{"compound": "Cu2FeCrO4", "space_group": "P2/m", "method": "r²SCAN+U", "atomic volume [Å3/atom]": 11.2}
{"compound": "Ag2ZnGeTe4", "space_group": "I-42m", "method": "r²SCAN+rVV10", "calculated band gap [eV]": 0.00}
{"compound": "Cs2CdHfO4", "space_group": "P2/m", "method": "r2SCAN", "calculated band gap [eV]": 2.44}
{"compound": "Li5CaYbBi3", "space_group": "I4mm", "method": "r2SCAN", "density [g/cm³]": 6.26, "energy above the lowest-energy combination of other phases [meV per atom]": 19, "cohesive energy per atom [eV atom⁻¹]": 2.67}